| formula | space group | functional | mean atomic volume [A^3/atom] |
|---|---|---|---|
| CsAgRuBrCl5 | P1 | DFT (PBEsol) | 31.7 |